Simulation summary

When RaFeTeO$_{6}$ [P312, #149] is calculated with r²SCAN+U, the electron density of states mass is 1.5 m_e, the effective density of conduction states at 300 K is 4.8e+19 per cm³, the distance to the next conduction band of its spin is 3.87 eV, the distance to the conduction bottom of the other spin is 1.32 eV, the hole mass is 4.5 m_e and the hole density of states mass is 3.4 m_e.

We ran HSE06 on RbCaMnBr$_{5}$ [C2/c, #15] and found that its computed band gap is 5.2 eV.

We ran r2SCAN on Ta$_{2}$V$_{4}$Si$_{3}$C$_{3}$ [C2/c, #15] and found that its unscreened plasma energy of free electrons is 3.25 eV, its least unscreened plasma energy over polarisations is 2.45 eV, its lowest plasmon is 22.16 eV, its sunlight absorbed by an opaque piece is 44 %, its daylight through a 10 nm film is 29 % and its width of hyperbolic range is 0.00 eV.

We ran r2SCAN on BaNiIr$_{2}$ [R3m, #160] and found that its shear modulus is 36.8 GPa, its Young's modulus is 98.5 GPa, its Poisson ratio is 0.34, its density is 10.7 g/cm³, its hydrostatic bulk modulus is 92.5 GPa and its universal anisotropy index is 8.2.

We ran r2SCAN on Ca2Ir4CuGe3 [P-4m2] and found that its states at the Fermi level is 0.34 per eV per atom.

We ran r2SCAN on Zn$_{2}$SnSiP$_{4}$ [I$\bar{4}$, #82] and found that its electrons per atom (filled shells, P 3p) is 4.1 and its band centre from the valence band top (filled shells, P 3p) is -3.00 eV.

We ran r2SCAN on Pt$_{2}$NiAl [P4/mmm, #123] and found that its unscreened plasma energy of free electrons is 4.39 eV, its least unscreened plasma energy over polarisations is 4.16 eV, its lowest plasmon is 18.25 eV, its plasmonic quality −ε1/ε2 at 633 nm is 0.03, its sunlight absorbed by an opaque piece is 38 % and its daylight through a 10 nm film is 14 %.

When C11H11CaNO7 [P-1] is calculated with r²SCAN+rVV10, the elastic constant (C11) is 39.9 GPa, the elastic constant (C12) is 16.0 GPa, the elastic constant (C13) is 12.7 GPa, the elastic constant (C22) is 63.0 GPa, the elastic constant (C23) is 13.0 GPa and the elastic constant (C33) is 25.3 GPa.